At the the RPA on parting layers (on PBEsol's orbitals, with r2SCAN+rVV10's spacing and relaxation) level, SnCdBr₄ (C2/m) shows an exfoliation energy in the random phase approximation of 10.3 meV Å⁻².
According to r2SCAN, NaAu2In3 (Cmcm) has a magnetic moment of 0.00 Bohr magnetons per atom.
At the r2SCAN level, the TaZr₅N₆ (131) surface (C2/m) shows a specific surface energy of 1.50 J/m2.
At the r2SCAN+rVV10, without spin-orbit coupling, averaged at 300 K, over all directions level, NbAgKCsS₄ (I4̄) shows an average effective mass of holes of 1.71 m0.
According to r2SCAN, TmCrO4Cl (C2/m) has a formation energy of -2.56 eV per atom.
According to LDA against the same mixture relaxed again, W4Mo4Re3Si22 (C2/m) (compare: mixture) has an energy above the competing phase assemblage in the local-density approximation of 24 meV/atom.
At the r2SCANh level, a neutral indium monovacancy (V_In) in Ta₃HfIn₃Ba₅O₁₈ (C2/m) (In-rich) shows an E_form of 0.41 eV.
According to r2SCAN, AuSbTe (P3m1) has a V/N of 25.7 Å³ per atom.